DFT results

When AsMg₂PSr [#99] is calculated with DFT (r2SCAN), the computed band gap is 2.03 eV. When ordered AlAs₀.₅P₀.₅ [#160] (ε_biax = +0.5% in the (112̄0) plane) is calculated with DFT-PBEsol, the energy relative to the unstrained cell is 0.509 meV/atom and the mean in-plane stress, positive in tension is 0.798 GPa. We ran PBE+U on GaGdNi₂Si₂ [#63] and found that its lattice constant a is 9.839 Å, its lattice constant b is 7.472 Å and its lattice constant c is 5.014 Å. When AuF₆Na₂Y [#225] is calculated with PET-MAD-S 1.6 (machine-learned potential) (remark: without LO-TO splitting), the top optical phonon is 538 cm-1.